| compound | case | method | remark | Bader charge of C (ground state) [e] | Bader charge of C (with the core hole, counting its charge) [e] | adsorbate's gain of Bader electrons with the core hole (which overstates the charge transfer) | range of the initial-state C 1s shifts over the like atoms (highest less lowest) [eV] |
|---|---|---|---|---|---|---|---|
| amorphous HfO$_2$ with 6.7 OH groups/nm² | C atom (bonded to H, 2 C and Zr; one of 5 alike) of intact adsorbed ZrCp(NMe2)3, coverage 0.84 per nm² | r2SCAN on r2SCAN+rVV10 geometries | one small patch, and a learned potential made the glass; a bond of the surface opens | -0.20 | -1.29 | 0.09 | 0.11 |